First-principles data

r2SCAN+rVV10 run on PdAlTe2 (R3m, rhombohedral) finished: D(EF) = 0.41 per eV per atom
DFT (r2SCAN) run on V5Mn3 (P4/mmm) finished: D(EF) = 0.51 per eV per atom
r2SCAN+rVV10 run on La2YScO (P4/mmm) finished: D(EF) = 0.70 per eV per atom
DFT (r2SCAN) run on Cu2Zn3 (Fdd2, orthorhombic) finished: D(EF) = 0.22 per eV per atom
DFT (r2SCAN) run on SrPt2Sb2 (C2/m, monoclinic) finished: D(EF) = 0.40 per eV per atom
DFT (r2SCAN) run on CaNiCuSi (R3m, rhombohedral) finished: D(EF) = 0.38 per eV per atom
DFT (r2SCAN) run on Hf2Al3C4 (P63/mmc) finished: D(EF) = 0.093 per eV per atom
r2SCAN+rVV10 run on CuNi2Te3 (P2_1/m, monoclinic) finished: D(EF) = 0.53 per eV per atom
r2SCAN+rVV10 run on Cu2Te2Se5 (C2/m) finished: D(EF) = 0.19 per eV per atom
DFT (r2SCAN) run on CoRh3 (P-6m2, hexagonal) finished: D(EF) = 1.11 per eV per atom
r2SCAN+rVV10 run on Ag3IrI2Cl6 (C2/m, monoclinic) finished: D(EF) = 0.70 per eV per atom
DFT (r2SCAN) run on ScRhP (Pnma, orthorhombic) finished: D(EF) = 0.64 per eV per atom
DFT (r2SCAN) run on Nb4C2BiAs (P-6m2, hexagonal) finished: D(EF) = 0.42 per eV per atom
DFT (r2SCAN) run on Fe5Co (P4/mmm) finished: D(EF) = 0.53 per eV per atom
DFT (r2SCAN) run on Sr2MnRh2 (Immm, orthorhombic) finished: D(EF) = 0.43 per eV per atom
DFT (r2SCAN) run on La3Ga4Si4 (C2/m, monoclinic) finished: D(EF) = 0.36 per eV per atom
r2SCAN+rVV10 run on Ba3O (Cmme) finished: D(EF) = 0.83 per eV per atom
DFT (r2SCAN) run on Hf2PtAu6 (C2/m) finished: D(EF) = 0.36 per eV per atom
DFT (r2SCAN) run on Y2RhZn (Amm2, orthorhombic) finished: D(EF) = 0.71 per eV per atom
DFT (r2SCAN) run on GaCr4S8 (F-43m, cubic) finished: D(EF) = 0.72 per eV per atom
DFT (r2SCAN) run on CaYCo (C2/m, monoclinic) finished: D(EF) = 0.62 per eV per atom
DFT (r2SCAN) run on PdAg3Zn4 (Pmna, orthorhombic) finished: D(EF) = 0.26 per eV per atom
DFT (r2SCAN) run on La2YRu (Pnma, orthorhombic) finished: D(EF) = 0.98 per eV per atom
DFT (r2SCAN) run on Hf5IrZn4 (P4/mmm) finished: D(EF) = 0.34 per eV per atom
DFT (r2SCAN) run on LaMg6Sn2 (P4/mmm, tetragonal) finished: D(EF) = 0.35 per eV per atom
DFT (r2SCAN) run on BaRh4B (P6/mmm, hexagonal) finished: D(EF) = 0.85 per eV per atom
DFT (r2SCAN) run on V12AuGe3 (Pmmm) finished: D(EF) = 0.94 per eV per atom
DFT (r2SCAN) run on ScMnCoC2 (I-4m2, tetragonal) finished: D(EF) = 0.47 per eV per atom
r2SCAN+rVV10 run on Sr2MnAlSe5 (Cmc2_1, orthorhombic) finished: D(EF) = 0.38 per eV per atom
r2SCAN+rVV10 run on CaLa2Te2 (P4/mbm) finished: D(EF) = 0.82 per eV per atom
DFT (r2SCAN) run on Zr2PdPt5 (Pbam, orthorhombic) finished: D(EF) = 0.13 per eV per atom
DFT (r2SCAN) run on NbMnB3 (Cmcm, orthorhombic) finished: D(EF) = 0.27 per eV per atom